DFT results

[transition-state theory on rev-vdW-DF2//r2SCAN+rVV10] amorphous HfO2 with 6.7 OH/nm², reaction O-[C3H9Si]* + InMe3 → O-InMe2* + [C3H9Si]Me (InMe3 = trimethylindium) at a full inhibitor layer of (dimethylamino)trimethylsilane (bound by SiMe3(NMe2) + H* → SiC3H9* + C2H7N; 2.5 per nm²), 1.19 nm² cell, gas at 10 Pa (remark: not checked against measurements; from a constrained structure, not a true saddle; one patch of a glass that a learned potential made; with estimated vibrations): log k (base 10, k in s⁻¹) for the surface reaction from the adsorbed state at 250 °C = -2.6
[transition-state theory on rev-vdW-DF2//r2SCAN+rVV10] W (110), bare, reaction [C2H3O2]* + MoO2(acac)2 → acac* + [C2H3O2]MoO2(acac)* (MoO2(acac)2 = bis(acetylacetonato)dioxomolybdenum) at a full inhibitor layer of acetic acid (bound by AcOH → C2H3O2* + ½ H2; 7.4 per nm²), 1.48 nm² cell, gas at 10 Pa (remark: not checked against measurements; a surface atom is drawn up, over an unknown barrier; from a constrained structure, not a true saddle; with estimated vibrations): log k (base 10, k in s⁻¹) for the surface reaction from the adsorbed state at 250 °C = -58.8